DFT results

formula, space group, functional, result
yttrium aluminum nitride Y3AlN4, "Pca2_1, #29", DFT-r2SCAN, average volume per atom 14 A^3/atom
CuZrO3, P21/c, DFT-r2SCAN, calculated density 5.90 g cm⁻³; energy above the convex hull of competing phases 111 meV per atom; cohesive energy 6.06 eV atom⁻¹
AlMn2YSmGe2Si, "Amm2, #38", DFT-r2SCAN, calculated density 5.93 g cm⁻³; energy above the convex hull of competing phases 50 meV per atom; total DOS at the Fermi energy 0.41 per eV per atom
AlF3, P41212, DFT-r2SCAN, high-frequency dielectric constant ε_∞ (r2SCAN) 1.86
barium yttrium nickel oxide BaYNiO4, "Pnma, #62", "PET-OMat, harmonic, on a structure that the potential relaxed and DFT didn't", "lowest zone-center optical phonon frequency (MLIP, imaginary shown as negative) 57 cm⁻¹; maximum phonon frequency at Γ from a machine-learned interatomic potential (no NAC) 547 cm⁻¹; lowest vibrational wavenumber among modes that double the unit cell (machine-learned force field, negative when imaginary) 34 cm⁻¹; largest imaginary phonon frequency from a machine-learning potential (given as negative, 0 if none) 0 cm⁻¹; upper limit of the phonon spectrum predicted by an ML potential 547 cm⁻¹; first moment of the normalised phonon DOS from a machine-learned potential 262 cm⁻¹"
nickel manganese oxide NiMnO2, "Pmma, #51", r2SCAN+U, calculated density 6.02 g cm⁻³
Ag4CdFe2SnO8, P2/c, DFT-r2SCAN, maximum local magnetic moment 3.92 Bohr magnetons; spontaneous magnetization 0.00 T; magnetic energy difference ΔE = E_other − E_FM (lowest-energy other order) -48 meV per magnetic atom
ruthenium iridium oxide Ru2IrO6, "P2_1/c, #14", DFT-r2SCAN, calculated density 8.60 g cm⁻³; cohesive energy 5.20 eV atom⁻¹; total DOS at the Fermi energy 0.415 per eV per atom